First-principles data

formula, symmetry, method, result
trigonal Bi2 Pb2 Se1 Te4, P-3m1, "AMSET without the carriers' screening of phonons (r²SCAN's bands fitted to HSE06's, with spin-orbit coupling)", "POP share of the total electron scattering rate at 600 K (pure crystal) 92 %; thermoelectric power factor (PF) anisotropy ratio, best/worst axis, with electron doping optimised for the best axis (AMSET, T = 600 K) 1.5; AMSET-calculated best-axis power factor (PF) at 600 K, maximized over electron concentration 31.5 μW/(cm K²); electrical conductivity at an electron concentration of 10¹⁹ cm⁻³ and 600 K (AMSET) 119 S/cm; μ_e (n = 10¹⁹ cm⁻³, 600 K, AMSET) 67 cm²/Vs"
triclinic Mg1 O8 P2 Sr1 V1, P-1, r²SCAN+U, r2SCAN+U BTE phonon MFP at 50% thermal conductivity accumulation at 300 K 24.6 nm; relative weight of four-phonon processes in the scattering of heat-conducting phonons at 300 K (r2SCAN+U Boltzmann transport) 11.0 %
tetragonal H7 Na3 Ru1, P42/mnm, HSE06, calculated VBM–CBM gap 4.00 eV
PuIn2Sb, P4/mmm, r2SCAN, shear modulus of elasticity 26 GPa; E-modulus 68 GPa